formula  space group  theory  calculated maximum gap around the Fermi energy [eV]  calculated highest occupied to lowest unoccupied eigenvalue gap [eV]
Ba2HfZrO6  P4/mmm  WC  3.352  3.352